- palladium zinc antimonide (Pd8Zn2Sb) [#12]: PET-OMat-S (machine-learned potential) frequency of the lowest Γ-point optical mode (negative values denote imaginary frequencies) 61.50 cm-1
- intermetallic Ba2AgAl [#160]: DFT-PBEsol D_calc 4.251 g cm⁻³, mean nearest-neighbor separation 3.073 Å, lattice constant a 4.710 Å, lattice parameter c 24.98 Å, average distance from the Ag site to its 3 nearest neighbors 2.719 Å
- WSn3S4Te4 [P-6m2], on the lattice of WMo3S4Te4: DFT (LDA) theoretical bandgap energy 0.00 eV
- strontium copper oxide (SrCu2O2) [#141], +1% (100) biaxial strain: rigid-ion Morse (force field) elastic strain energy 1.523 meV/atom, avg. in-plane stress (+ = tension) 1.725 GPa
- Ti2FePd9 [P4/mmm], +3% shear strain between [001] and [100]: DFT-PBEsol average DOS within approximately ±0.4 eV of the Fermi level 0.624 states/eV per atom, spin polarization ratio near the Fermi energy -26.61 %, highest spin magnetic moment among all atomic sites 3.418 μB, elastic strain energy 5.016 meV/atom, shearing stress 3.727 GPa
- Mo2STe3 [#156], P3m1 ordered phase, 18% dissimilar pairs: LAK (remark: doubtful: it includes the strain energy of another functional's geometry) energy measured from that of the P3m1 ordering with an unlike-pair fraction of 22% -0.660 meV/atom
- Mg2Ti3O8 [C2/m]: DFT (r2SCAN) mean atomic volume 10.8 Å³ per atom
- intermetallic Nb2Rh2GaBi [#122]: hybrid DFT (HSE06) theoretical minimum direct energy gap 1.062 eV, hole effective mass mh* harmonically averaged over directions 0.528 m_0, isotropic shear modulus μ (Hill approximation) 68.52 GPa, Young's modulus (Voigt–Reuss–Hill average) 181.2 GPa, C11 251.6 GPa, C12 131.9 GPa
- tantalum niobium palladium selenide (TaNbPdSe6) [#8], in the TaNbPdS6 lattice: r2SCAN+rVV10 average DOS within approximately ±0.2 eV of the Fermi level 0.171 states/eV per atom
- cesium silver bismuth chloride double perovskite [#225], -1.5% (001) biaxial strain: SevenNet-0 (machine-learned potential) elastic strain energy 1.102 meV/atom, avg. in-plane stress (+ = tension) -0.401 GPa
- yttrium ruthenium aluminum boride (Y2Ru6Al3B) [#187]: DFT (LDA) (remark: doubtful: it includes the strain energy of another functional's geometry) E_f -0.27 eV/atom
- scandium yttrium aluminum nitride (Sc3Y2Al2N7) [#160]: PET-OMAD-S (machine-learned potential) isotropic shear modulus μ (Hill approximation) 123.7 GPa, Young's modulus (Voigt–Reuss–Hill average) 306.2 GPa, C11 371.4 GPa, C12 124.4 GPa, C13 87.98 GPa, C33 409.3 GPa
- intermetallic ScHfAl4 [#216]: PET-OMAD-S (machine-learned potential) frequency of the lowest Γ-point optical mode (negative values denote imaginary frequencies) 138.1 cm-1
- hafnium titanium vanadium oxide (Hf2TiVO8) [#47]: DFT-PBEsol (remark: doubtful) average DOS within approximately ±0.4 eV of the Fermi level 0.293 states/eV per atom
- tungsten chromium platinum carbide (WCr2PtC) [#123], +0.5% (001) biaxial strain: DFT (LDA) net magnetization 0.00 μB/atom
- intermetallic Sc3Hf2TaIr6 [#65]: DFT (r2SCAN) mean atomic volume 16.8 Å³ per atom
- Co4PdNi [P-6m2]: EAM (force field) bulk modulus K 174 GPa
- copper bismuth telluride (CuBiTe3) [#36]: DFT (LDA) E_f -0.04 eV/atom
- intermetallic NbCo2Al [#225], in the NbIr2Al lattice: PBEsol+DMFT theoretical bandgap energy 0.00 eV
- sodium lithium strontium phosphide (Na2Li2SrP2) [#166]: DFT-PBEsol mean atomic volume 20.5 Å³ per atom
- intermetallic Cr2FePtNi2 [#99]: DFT (LDA) net magnetization 0.51 μB/atom
- aluminum gallium nitride (Al5Ga3N8) [#21], uniaxial ε_[100] = +1.5%, ε⊥ = 0: hybrid DFT (HSE06) theoretical bandgap energy 3.64 eV
- AgGaCl4 [P-1]: SevenNet-0+D3(BJ) (machine-learned potential) (remark: without LO-TO splitting) highest Γ-point phonon frequency 350 cm-1
- intermetallic Ag9InSn2 [#187], +3% (0001) biaxial strain: DFT (r2SCAN) lattice constant a 3.163 Å, lattice parameter c 27.61 Å, D_calc 9.183 g cm⁻³, mean nearest-neighbor separation 2.900 Å, minimum distance from Sn to its nearest neighbors 3.033 Å, maximum distance from Sn to its first-shell neighbors 3.163 Å
- Ge7Si2C3 [#156]: DFT-PBEsol reflectance (589 nm) 32.96 %, real refractive index (589 nm) 3.606, k (589 nm) 0.548, real refractive index (193 nm) 1.477, k (193 nm) 2.848
- intermetallic Pt4Pd5 [#139], pressure: 4 GPa: DFT (r2SCAN) average DOS within approximately ±0.2 eV of the Fermi level 1.313 states/eV per atom
- C14H16Cl2N2O6 [#2], pressure: 1 GPa: GW (G₀W₀@r2SCAN) theoretical minimum direct energy gap 4.021 eV
- C28H22O2S4 [#14], pressure: 1 GPa: r2SCAN+D3(BJ) hole effective mass mh* harmonically averaged over directions 1.330 m_0
- WMn2AlB4 [Pmmm]: DFT (r2SCAN) average DOS within approximately ±0.2 eV of the Fermi level 0.334 states/eV per atom, spin polarization ratio near the Fermi energy -36.72 %, highest spin magnetic moment among all atomic sites 2.001 μB
- titanium molybdenum rhenium telluride (TiMoReTe6) [#8]: rev-vdW-DF2 average DOS within approximately ±0.2 eV of the Fermi level 0.326 states/eV per atom
- Lu2SSe2 [Immm], -1% uniaxial strain along [001]: SevenNet-0 (machine-learned potential) elastic strain energy 0.471 meV/atom, applied uniaxial stress (σ > 0 for tension) -0.562 GPa
- NaLi3O4 [P1], P1 order: DFT-PBEsol electron effective mass 1.09 m_0